{"compound": "BSe", "system": "2D sheet", "method": "LDA", "electron affinity (EA) [eV]": 3.28}
{"compound": "GaSe", "system": "sheet, two layers, turned 180°, Se over Se", "method": "MVS", "electron affinity (EA) [eV]": 3.36}
{"compound": "MgCaSbI", "system": "2D sheet, 2L, θ = 180°, I atop Ca", "method": "r²SCAN+D3(BJ)", "electron affinity (EA) [eV]": 3.55}
{"compound": "ZnSnS2", "system": "2D sheet", "method": "LDA", "remark": "doubtful", "electron affinity (EA) [eV]": 3.58}
{"compound": "Te2As2S", "system": "2D sheet, 2L, parallel, top-layer Te over bottom-layer As", "method": "HSE06+D3", "electron affinity (EA) [eV]": 3.85}
{"compound": "Te2Se", "system": "sheet", "method": "HSE06+D3", "remark": "doubtful", "electron affinity (EA) [eV]": 4.80}
{"compound": "PbAt2", "system": "2D sheet", "method": "r²SCAN+rVV10", "electron affinity (EA) [eV]": 3.72}
{"compound": "GaTeSiAs", "system": "2D sheet, 2L, parallel, top-layer Te over bottom-layer Si", "method": "rev-vdW-DF2", "remark": "doubtful", "electron affinity (EA) [eV]": 4.71}
{"compound": "ordered InSe0.5S0.5", "system": "2D sheet", "method": "HSE06@PBE", "remark": "doubtful", "electron affinity (EA) [eV]": 4.05}